Computed values

SrLaNiRuO6 (Pc, monoclinic) by HSE06 -> calculated band gap 2.6 eV